| crystal | functional | remark | result |
|---|---|---|---|
| Ba0.5Ca0.5SnO3/La0.5Bi0.5ScO3 on BaSnO3(001) | a dielectric-dependent hybrid with spin–orbit coupling | - | VBO (Ba0.5Ca0.5SnO3 − La0.5Bi0.5ScO3) -1.444 eV; calculated band gap Eg of Ba0.5Ca0.5SnO3 3.683 eV; calculated band gap Eg of La0.5Bi0.5ScO3 3.858 eV |
| K2Se3 (110)/RbDyS2 (10-14) heterostructure | r2SCAN+rVV10 with HSE06 band edges | 4f levels left out | VBO (K2Se3 − RbDyS2) 0.44 eV; CBO (K2Se3 − RbDyS2) -1.22 eV |
| Bi2Te2Se (0001)/Ag5SbS4 (110) | r2SCAN+rVV10 | - | interfacial work of separation 0.26 J m⁻²; minimum interfacial distance 2.96 Å; interface dipole barrier -0.21 eV |
| largely disordered CaCr on amorphous ZrO2 with 2 O/nm² between them | r²SCAN | a learned potential made the glass; this method failed its lab check | gate electrode EWF 3.567 eV |